Calculated properties

r2SCAN gives neutral helium in an interstitial position in ordered Cs1.5Na0.5MoO4 (P-3m1) (28-site supercell) a largest shift of a host atom of 0.559 Å.